First-principles data

| Formula | Symmetry | Functional | Average electron effective mass [m0] |
|---|---|---|---|
| CoHo3O6 | #36 | r2SCAN+rVV10 | 48.66 |
| magnesium metagermanate ilmenite | - | r²SCAN | 0.36 |
| CdMgPbO4 | #74 | r2SCAN+rVV10 | 0.23 |
| BeZn3O4 | #121 | r2SCAN, without spin-orbit coupling, over all directions | 0.30 |
| Ti3GeO8 | #21 | HSE06 with spin-orbit coupling where it matters, over all directions | 0.98 |
| Ba2Ga6O11 | Pnnm | r²SCAN | 0.35 |
| TaMg2N3 | #36 | HSE06 with spin-orbit coupling where it matters, over all directions | 0.95 |
| Zn3SeS2 | #9 | r²SCAN | 0.18 |
| PbB2Se4 | P21/c | r2SCAN, without spin-orbit coupling, over all directions | 0.72 |
| AlCdSbTe | #31 | r2SCAN+rVV10, without spin-orbit coupling, over all directions | 0.11 |
| MoNb2O8 | #1 | r2SCAN+rVV10 | 1.37 |
| CsTlO2 | P63/mmc | r2SCAN, without spin-orbit coupling, over all directions | 0.35 |